Compound  Space group  System  Method  Remark  Result
vanadium aluminum carbide  P6$_3$/mmc, #194  substitutional ruthenium impurity at the vanadium site (Ru$_{V}$)  RPBE on r2SCAN geometries  not checked against measurements  solution energy of Ru relative to bulk Ru and bulk V 1.09 eV
an extra Na atom in amorphous SiOₓ with x = 1.5  -  charge +1, Fermi level at mid-gap, mean over cells' lowest sites  PBEsol on r2SCAN geometries  not checked against measurements; the glass is a bond-switching model  solution energy relative to bulk Na -0.90 eV; insertion energy relative to an isolated Na atom -2.06 eV
single interstitial Mo atom in a-Zr$_2$Al$_2$O$_7$  -  charge +2, Fermi level at mid-gap, mean over cells' lowest sites  HSE06 on r2SCAN geometries  not checked against measurements; a learned potential made the glass  insertion energy relative to an isolated Mo atom -4.25 eV
Si$_{40}$C$_{44}$H$_{60}$ model of a-SiC:H at 42 at% H  -  one triplet O2 molecule, at one cell's lowest site, centred 2.07 Å from the nearest atom of the undisturbed glass, closest contact O to H 1.97 Å  rev-vdW-DF2 on r2SCAN+rVV10 geometries  not checked against measurements; the glass is a bond-switching model; the search can miss sites where the gas takes an electron or reacts  insertion energy (from the gas phase, negative when bound) 0.17 eV
Fe  Im-3m  C trapped at a vacancy, ferromagnetic, C next to 5 Fe, including the vacancy's formation, C taken from CH4 with release of H2  r2SCAN on rescaled RPBE geometries  not checked against measurements; this functional tends to overestimate metals' moments  energy of solution ΔE$_{sol}$ (ZPE not included) 3.64 eV; E$_{sol}$ incl. RPBE ZPE 3.06 eV
pentatitanium trisilicide  P6$_3$/mcm, #193  lithium in an interstitial position (Li$_{i}$)  PBEsol on r2SCAN geometries  not checked against measurements  solution energy of Li relative to bulk Li 1.88 eV
dinickel silicide  Pnma, #62  O bound to the Si vacancy, O next to 1 Si and 4 Ni, including the vacancy's formation, O taken from H2O with release of H2, removed Si referred to the pure element  RPBE on rescaled r2SCAN geometries  not checked against measurements  energy of solution ΔE$_{sol}$ (ZPE not included) 3.99 eV; energy of solution corrected for zero-point vibrations using r2SCAN frequencies 3.79 eV
amorphous Al$_3$O$_3$N network  -  one He atom, at one cell's lowest site, centred 2.54 Å from the nearest atom of the undisturbed glass, closest contact He to O 2.57 Å  r2SCAN+rVV10  not checked against measurements; a learned potential made the glass  insertion energy (from the gas phase, negative when bound) 0.10 eV; zero-point correction to the dissolution energy 0.04 eV
Al3Sc  Pm-3m  I trapped at a vacancy of Al, I next to 4 Sc and 8 Al, including the vacancy's formation, I taken from HI with release of H2, removed Al referred to the pure element  r2SCAN+rVV10 on rescaled r2SCAN geometries  not checked against measurements  energy of solution ΔE$_{sol}$ (ZPE not included) 2.92 eV; energy of solution corrected for zero-point vibrations using r2SCAN frequencies 2.93 eV
ditantalum nitride  P-31m, #162  silver in an interstitial position (Ag$_{i}$)  RPBE on r2SCAN geometries  not checked against measurements  solution energy of Ag relative to bulk Ag 7.72 eV
TiTaN$_2$  I4$_1$/amd, #141  substitutional cobalt impurity at the titanium site (Co$_{Ti}$), an ordered alloy  r2SCAN meta-GGA  not checked against measurements  solution energy of Co relative to bulk Co and bulk Ti 3.12 eV
tungsten mononitride  Pm-3m, #221  substitutional copper impurity at the nitrogen site (Cu$_{N}$)  PBEsol on r2SCAN geometries  not checked against measurements  E$_{sol}$(Cu) vs. bulk Cu and N$_2$ 3.44 eV
an extra Cu atom in amorphous Y2O3  -  charge -1, Fermi level at mid-gap, mean over cells' lowest sites  r2SCAN+rVV10 on r2SCAN geometries  not checked against measurements; a learned potential made the glass; charge or spin leaves the guest in some cells; the glass settled further in some cells  solution energy relative to bulk Cu 2.58 eV; insertion energy relative to an isolated Cu atom -1.55 eV
cobalt disilicide  Fm-3m, #225  substitutional tungsten impurity at the silicon site (W$_{Si}$)  r2SCAN meta-GGA  not checked against measurements  solution energy of W relative to bulk W and bulk Si 0.97 eV
extra Al atom in borophosphosilicate glass with 3 B and 2 P per 14 Si  -  charge +2, Fermi level at mid-gap, mean over cells' lowest sites  PBEsol on r2SCAN geometries  not checked against measurements; the glass is a bond-switching model; an electronic state is unsure; charge or spin leaves the guest in some cells  solution energy relative to bulk Al 1.29 eV; insertion energy relative to an isolated Al atom -2.52 eV
amorphous Si3N4  -  one He atom, at one cell's lowest site, centred 2.38 Å from the nearest atom of the undisturbed glass, closest contact He to N 2.43 Å  PBE0-D3(BJ) on r2SCAN+rVV10 geometries  not checked against measurements; a learned potential made the glass  insertion energy (from the gas phase, negative when bound) 0.27 eV
single interstitial Sn atom in a-SiO$_2$  -  charge 0, mean over cells' lowest sites  r2SCAN meta-GGA  not checked against measurements; a learned potential made the glass  solution energy relative to bulk Sn 2.48 eV; insertion energy relative to an isolated Sn atom -0.65 eV
organosilicate glass (SiCOH) with one methyl group to three Si (modelled as Si30C10O55H30)  -  one H2O molecule, at one cell's lowest site, centred 2.59 Å from the nearest atom of the undisturbed glass, closest contact H to O 2.01 Å  r2SCAN on r2SCAN+rVV10 geometries  not checked against measurements; the glass is a bond-switching model  insertion energy (from the gas phase, negative when bound) -0.41 eV
TiAl3  I4/mmm  Zn on Ti's site  r2SCAN meta-GGA  not checked against measurements  solution energy of Zn relative to bulk Zn and bulk Ti 2.53 eV
additional Cu atom in organosilicate glass (SiCOH) containing one CH3 group for every three Si  -  charge +2, Fermi level at mid-gap, mean over cells' lowest sites  r2SCAN+rVV10 on r2SCAN geometries  not checked against measurements; the glass is a bond-switching model  solution energy relative to bulk Cu 5.31 eV; insertion energy relative to an isolated Cu atom 1.17 eV
hydrogenated amorphous carbon (a-C:H) with 36% H (modelled as C96H54)  -  one H2 molecule, at one cell's lowest site, centred 2.39 Å from the nearest atom of the undisturbed glass, closest contact H to H 2.29 Å  PBE0-D3(BJ) on r2SCAN+rVV10 geometries  not checked against measurements; the glass is a bond-switching model  insertion energy (from the gas phase, negative when bound) -0.06 eV
amorphous SiCN:H dielectric whose H atomic fraction is 21% (represented by Si$_{46}$N$_{32}$C$_{26}$H$_{28}$)  -  one H2O molecule, at one cell's lowest site, centred 1.9 Å from the nearest atom of the undisturbed glass, closest contact H to H 1.59 Å  rev-vdW-DF2 on r2SCAN+rVV10 geometries  not checked against measurements; the glass is a bond-switching model; for the intact gas, which may also react with the glass  insertion energy (from the gas phase, negative when bound) -0.50 eV
tantalum nitride  P-6m2, #187  substitutional cobalt impurity at the tantalum site (Co$_{Ta}$), rich limits set by the pure elements or spontaneous vacancies, ignoring other compounds  r2SCAN meta-GGA  not checked against measurements  E$_{sol}$(Co), Ta-rich, μ_Co = E$_{bulk}$(Co) 3.50 eV; E$_{sol}$(Co), N-rich, μ_Co = E$_{bulk}$(Co) 0.85 eV
borophosphosilicate glass with three B and two P to 14 Si (modelled as Si28B6P4O75)  -  one NO molecule, at one cell's lowest site, centred 3 Å from the nearest atom of the undisturbed glass, closest contact O to O 2.86 Å  rev-vdW-DF2 on r2SCAN+rVV10 geometries  not checked against measurements; the glass is a bond-switching model; the search can miss sites where the gas takes an electron or reacts  insertion energy (from the gas phase, negative when bound) -0.31 eV
hydrogenated amorphous silicon nitride (a-SiN:H, 20 at.% H, Si$_{44}$N$_{62}$H$_{26}$ supercell)  -  one Xe atom, at one cell's lowest site, centred 3.12 Å from the nearest atom of the undisturbed glass, closest contact Xe to H 3.12 Å  rev-vdW-DF2 on r2SCAN+rVV10 geometries  not checked against measurements; the glass is a bond-switching model  insertion energy (from the gas phase, negative when bound) -0.48 eV
cobalt  Fm-3m, #225  oxygen in an interstitial position (O$_{i}$), ferromagnetic, most stable site, O next to 6 Co, O taken from O2 gas  PBEsol on rescaled RPBE geometries  the same calculation in RPBE missed its lab check on heats of solution  energy of solution ΔE$_{sol}$ (ZPE not included) -0.42 eV; E$_{sol}$ incl. RPBE ZPE -0.39 eV
single interstitial Co atom in a-HfO$_2$  -  charge +2, Fermi level at mid-gap, mean over cells' lowest sites  PBEsol on r2SCAN geometries  not checked against measurements; a learned potential made the glass  solution energy relative to bulk Co 1.73 eV; insertion energy relative to an isolated Co atom -4.09 eV
an extra Zn atom in amorphous silicon oxycarbide with 9% C and no H  -  charge +2, Fermi level at mid-gap, mean over cells' lowest sites  HSE06 on r2SCAN geometries  not checked against measurements; the glass is a bond-switching model  insertion energy relative to an isolated Zn atom 1.37 eV
nickel monoaluminide  Pm-3m, #221  phosphorus in an interstitial position (P$_{i}$), most stable site, P taken from PH3 with release of H2  RPBE on rescaled r2SCAN geometries  not checked against measurements  energy of solution ΔE$_{sol}$ (ZPE not included) 3.85 eV; energy of solution corrected for zero-point vibrations using r2SCAN frequencies 3.69 eV
rhodium interstitial in hydrogenated silicon nitride glass (SiN:H), 20 at.% hydrogen  -  charge +1, Fermi level at mid-gap, mean over cells' lowest sites  r2SCAN+rVV10 on r2SCAN geometries  not checked against measurements; the glass is a bond-switching model; the glass settled further in some cells  solution energy relative to bulk Rh 1.78 eV; insertion energy relative to an isolated Rh atom -4.00 eV
OsAl  Pm-3m, #221  N bound to the Os vacancy, N next to 2 Al and 3 Os, including the vacancy's formation, N taken from N2 gas, removed Os referred to the pure element  r2SCAN+rVV10 on rescaled r2SCAN geometries  not checked against measurements  energy of solution ΔE$_{sol}$ (ZPE not included) 1.87 eV; energy of solution corrected for zero-point vibrations using r2SCAN frequencies 1.91 eV
ScAl  Pm-3m, #221  hydrogen in an interstitial position (H$_{i}$), most stable site, H next to 2 Al and 4 Sc, H taken from H2 gas  PBEsol on rescaled r2SCAN geometries  not checked against measurements  energy of solution ΔE$_{sol}$ (ZPE not included) 0.08 eV; energy of solution corrected for zero-point vibrations using r2SCAN frequencies 0.09 eV